Simulation summary

Calculations on ordered La3In0.5Ga0.5 [P4/mmm, tetragonal] with r2SCAN yield an interband ε2 at 0.5 eV of 54, an interband ε2 at 0.75 eV of 45, an interband ε2 at 1 eV of 47, an interband ε2 at 1.25 eV of 41, an interband ε2 at 1.5 eV of 37 and an interband ε2 at 2 eV of 27. With r2SCAN, we obtain for Ga2Ir2Ba [Fddd, orthorhombic] an interband ε2 at 3 eV of 11 and an interband ε2 at 5 eV of 5.0. With r2SCAN, we obtain for BaScGa [P4/nmm] an interband ε2 at 3 eV of 12 and an interband ε2 at 5 eV of 5.2. Calculations on Sn4Rh6La [P-6m2, hexagonal] with r2SCAN yield an interband ε2 at 0.5 eV of 43, an interband ε2 at 0.75 eV of 41, an interband ε2 at 1 eV of 33, an interband ε2 at 1.25 eV of 32, an interband ε2 at 1.5 eV of 30 and an interband ε2 at 2 eV of 21. With r2SCAN, we obtain for Ca2Pt2In3Ge [Cm] an interband ε2 at 0.5 eV of 46, an interband ε2 at 0.75 eV of 35, an interband ε2 at 1 eV of 32, an interband ε2 at 1.25 eV of 22, an interband ε2 at 1.5 eV of 21 and an interband ε2 at 2 eV of 16. Calculations on Ir5Sc2GeB2 [P4/mbm, tetragonal] with r2SCAN yield an interband ε2 at 0.5 eV of 27, an interband ε2 at 0.75 eV of 22, an interband ε2 at 1 eV of 21, an interband ε2 at 1.25 eV of 15, an interband ε2 at 1.5 eV of 18 and an interband ε2 at 2 eV of 17. Calculations on Ca4La2Sb3O2 [I4/mmm] with r2SCAN+rVV10 yield an interband ε2 at 3 eV of 5.6 and an interband ε2 at 5 eV of 9.2. Calculations on RuMoV [P4/nmm, tetragonal] with r2SCAN yield an interband ε2 at 3 eV of 29 and an interband ε2 at 5 eV of 14. Calculations on MoWV [I4mm, tetragonal] with r2SCAN yield an interband ε2 at 3 eV of 22 and an interband ε2 at 5 eV of 21. With r2SCAN, we obtain for ZrAgZnIn [Pmmm] an interband ε2 at 0.5 eV of 42, an interband ε2 at 0.75 eV of 31, an interband ε2 at 1 eV of 24, an interband ε2 at 1.25 eV of 17, an interband ε2 at 1.5 eV of 14 and an interband ε2 at 2 eV of 11. Calculations on Bi2Sc2Sr2As [I4/mmm, tetragonal] with r2SCAN+rVV10 yield an interband ε2 at 0.5 eV of 14, an interband ε2 at 0.75 eV of 7.5, an interband ε2 at 1 eV of 6.7, an interband ε2 at 1.25 eV of 8.1, an interband ε2 at 1.5 eV of 8.1 and an interband ε2 at 2 eV of 11. Calculations on RuMoNb2 [P4/mmm, tetragonal] with r2SCAN yield an interband ε2 at 3 eV of 22 and an interband ε2 at 5 eV of 18. Calculations on CuMoP2 [P6_3/mmc, hexagonal] with r2SCAN yield an interband ε2 at 3 eV of 18 and an interband ε2 at 5 eV of 11. With r2SCAN, we obtain for IrMgSrGe2 [I-4m2, tetragonal] an interband ε2 at 0.5 eV of 50, an interband ε2 at 0.75 eV of 37, an interband ε2 at 1 eV of 22, an interband ε2 at 1.25 eV of 13, an interband ε2 at 1.5 eV of 11 and an interband ε2 at 2 eV of 12. With r2SCAN, we obtain for Ca2Pd3AgSn4 [P-4m2] an interband ε2 at 3 eV of 4.5 and an interband ε2 at 5 eV of 6.5. Calculations on Ir4RhW5 [P4/mmm, tetragonal] with r2SCAN yield an interband ε2 at 3 eV of 24 and an interband ε2 at 5 eV of 15. Calculations on Ga2Co2Ca [I4/mmm, tetragonal] with r2SCAN yield an interband ε2 at 3 eV of 9.6 and an interband ε2 at 5 eV of 5.3. Calculations on CrNi2Rh5 [I4/mmm] with r2SCAN yield an interband ε2 at 0.5 eV of 136, an interband ε2 at 0.75 eV of 76, an interband ε2 at 1 eV of 61, an interband ε2 at 1.25 eV of 60, an interband ε2 at 1.5 eV of 52 and an interband ε2 at 2 eV of 34. Calculations on Sn2PtRhSr [P4/nmm, tetragonal] with r2SCAN yield an interband ε2 at 0.5 eV of 41, an interband ε2 at 0.75 eV of 48, an interband ε2 at 1 eV of 39, an interband ε2 at 1.25 eV of 34, an interband ε2 at 1.5 eV of 27 and an interband ε2 at 2 eV of 15. Calculations on Zn5Au6Hf [P2/m, monoclinic] with r2SCAN yield an interband ε2 at 0.5 eV of 102, an interband ε2 at 0.75 eV of 75, an interband ε2 at 1 eV of 53, an interband ε2 at 1.25 eV of 45, an interband ε2 at 1.5 eV of 32 and an interband ε2 at 2 eV of 21. With r2SCAN, we obtain for RhNiHfSc [F-43m, cubic] an interband ε2 at 0.5 eV of 58, an interband ε2 at 0.75 eV of 21, an interband ε2 at 1 eV of 11, an interband ε2 at 1.25 eV of 8.5, an interband ε2 at 1.5 eV of 8.0 and an interband ε2 at 2 eV of 9.1. With r2SCAN, we obtain for Ni4LaP12 [Im-3, cubic] an interband ε2 at 3 eV of 18 and an interband ε2 at 5 eV of 12. Calculations on Sn2InCa3 [P4/mmm, tetragonal] with r2SCAN yield an interband ε2 at 0.5 eV of 43, an interband ε2 at 0.75 eV of 64, an interband ε2 at 1 eV of 35, an interband ε2 at 1.25 eV of 20, an interband ε2 at 1.5 eV of 13 and an interband ε2 at 2 eV of 7.8. With r2SCAN, we obtain for In4AuPtY2 [Amm2, orthorhombic] an interband ε2 at 0.5 eV of 24, an interband ε2 at 0.75 eV of 18, an interband ε2 at 1 eV of 30, an interband ε2 at 1.25 eV of 31, an interband ε2 at 1.5 eV of 30 and an interband ε2 at 2 eV of 26. With r2SCAN, we obtain for Pt3PdSr2Si4 [P-4m2, tetragonal] an interband ε2 at 3 eV of 6.7 and an interband ε2 at 5 eV of 5.8. Calculations on ZnLa [Pnma, orthorhombic] with r2SCAN yield an interband ε2 at 3 eV of 7.0 and an interband ε2 at 5 eV of 5.5. With r2SCAN, we obtain for BiPd14Mg [P4/mmm, tetragonal] an interband ε2 at 0.5 eV of 116, an interband ε2 at 0.75 eV of 70, an interband ε2 at 1 eV of 52, an interband ε2 at 1.25 eV of 37, an interband ε2 at 1.5 eV of 28 and an interband ε2 at 2 eV of 19. With r2SCAN, we obtain for V5Re4 [I4/mmm] an interband ε2 at 0.5 eV of 53, an interband ε2 at 0.75 eV of 43, an interband ε2 at 1 eV of 38, an interband ε2 at 1.25 eV of 33, an interband ε2 at 1.5 eV of 29 and an interband ε2 at 2 eV of 24. With r2SCAN, we obtain for AlZnAuTi [Pmmm, orthorhombic] an interband ε2 at 3 eV of 11 and an interband ε2 at 5 eV of 13. Calculations on ZrSc6S8 [Fm-3m, cubic] with r2SCAN yield an interband ε2 at 0.5 eV of 40, an interband ε2 at 0.75 eV of 16, an interband ε2 at 1 eV of 5.1, an interband ε2 at 1.25 eV of 3.3, an interband ε2 at 1.5 eV of 4.1 and an interband ε2 at 2 eV of 2.0. Calculations on La2Ga3Ge [P-6m2] with r2SCAN yield an interband ε2 at 3 eV of 14 and an interband ε2 at 5 eV of 8.8. Calculations on Ag6Zn5Sn [P2/m] with r2SCAN yield an interband ε2 at 3 eV of 9.0 and an interband ε2 at 5 eV of 3.1.